We ran GGA-PBEsol on the (10-10) face of NiAs-type CrSb (13.7-Å-thick slab) and found that its mean density of states in a window of roughly ±0.2 eV centred on EF is 0.516 states/eV per atom, its spin polarization around the Fermi energy is 36.76 % and its largest on-site spin moment is 2.978 μB.
We ran GGA-PBE on the (10-10) surface of PtPb [P63/mmc] (11.2 Å film) and found that its mean density of states in a window of roughly ±0.2 eV centred on EF is 0.456 states/eV per atom.
When the (11-20) face of trigonal C3GeSi3Sn [P3m1] (5.1-Å-thick slab) is calculated with GGA-PBE, the mean density of states in a window of roughly ±0.2 eV centred on EF is 0.376 states/eV per atom.
When the (11-20) surface of GeSi4C [P3m1] (7.3 Å film) is calculated with r²SCAN, the mean density of states in a window of roughly ±0.2 eV centred on EF is 0.173 states/eV per atom.
We ran GGA-PBEsol on the (100) surface of MoMn [Cmmm] (10.9 Å film) and found that its mean density of states in a window of roughly ±0.2 eV centred on EF is 0.928 states/eV per atom, its spin polarization around the Fermi energy is 16.33 % and its largest on-site spin moment is 3.691 μB.
When the (001) face of orthorhombic AsRu [Pnma] (12.7-Å-thick slab) is calculated with LDA, the mean density of states in a window of roughly ±0.2 eV centred on EF is 0.764 states/eV per atom.
We ran r2SCAN+rVV10 on the (110) face of tetragonal C2NbSiTa2 [I4mm] (8.7-Å-thick slab) and found that its mean density of states in a window of roughly ±0.2 eV centred on EF is 0.335 states/eV per atom.
We ran GGA-PBE on the (010) face of monoclinic OPTa [P21/c] (11.4-Å-thick slab) and found that its mean density of states in a window of roughly ±0.2 eV centred on EF is 0.301 states/eV per atom.